NaVCl3 in P6_3/mmc
functional: r²SCAN
remark: not the ground state; without LO-TO splitting
top optical phonon: 350 cm-1

Lu5ScWO12 in P1, in the YLu5WO12 lattice
functional: HSE
calculated band gap: 4.49 eV

Al2NP in Pmn21, +2% biaxial strain in the (001) plane, other dimensions held
functional: HSE
calculated smallest direct gap: 1.006 eV

InB2P2Sb in P3m1
functional: HSE
bulk modulus: 98 GPa